Computed values

According to rev-vdW-DF2, the reaction AlH(iPr-amd)* → AlH* + iPr-amd* on Cu(111) (iPr-amd: N,N'-diisopropylacetamidinate) (remark: DFT didn't follow the whole path) has a length of the breaking Al-N bond in the transition state of 3.53 Å, an imaginary frequency of the transition state (magnitude, rigid slab) of 37 cm-1, a net Bader charge on the adsorbate in the activated complex of 0.42 e and a ZPVE correction to the forward barrier height of -0.04 eV.

At the rev-vdW-DF2 level, the reaction Al(Me-amd)I2* → AlI2* + Me-amd* on Al/Ni-terminated NiAl(110) (Me-amd: N,N'-dimethylacetamidinate) shows a length of the breaking Al-N bond in the transition state of 2.70 Å, an imaginary frequency of the transition state (magnitude, rigid slab) of 90 cm-1, a net Bader charge on the adsorbate in the activated complex of -0.47 e and a ZPVE correction to the forward barrier height of -0.03 eV.

According to rev-vdW-DF2, the reaction Al(Me-amd)Cl* → AlCl* + Me-amd* on Al-terminated θ-CuAl2(001) (Me-amd: N,N'-dimethylacetamidinate) (remark: the saddle has no imaginary mode on a rigid slab) has a length of the breaking Al-N bond in the transition state of 2.88 Å and a ZPVE correction to the forward barrier height of 0.00 eV.

At the rev-vdW-DF2 level, Al(N(CH₃)₂)3 → Al(N(CH₃)₂)2 + N(CH₃)₂ (all species adsorbed, RhAl(110), Al/Rh termination) shows a length of the breaking Al-N bond in the transition state of 3.06 Å, an imaginary frequency of the transition state (magnitude, rigid slab) of 115 cm-1, a net Bader charge on the adsorbate in the activated complex of -0.21 e and a ZPVE correction to the forward barrier height of -0.02 eV.